Task: estimate the DFT-HSE06 result for Na1 O14 P4 Ti2 [No. 1].
Answer: largest unsigned sphere-projected magnetic moment among titanium sites 0.71 Bohr magnetons

Q: What does DFT-HSE06 give for Li2CeNiO4 [I-4m2]?
A: The largest unsigned sphere-projected magnetic moment among nickel sites is 1.67 Bohr magnetons.

Task: estimate the DFT-HSE06 result for SrFeAlO4 [I-4].
Answer: largest unsigned sphere-projected magnetic moment among iron sites 3.77 Bohr magnetons and largest unsigned sphere-projected magnetic moment among oxygen sites 0.16 Bohr magnetons

Task: estimate the DFT-HSE06 result for ZnNi2WO6 [R3].
Answer: largest unsigned sphere-projected magnetic moment among nickel sites 1.70 Bohr magnetons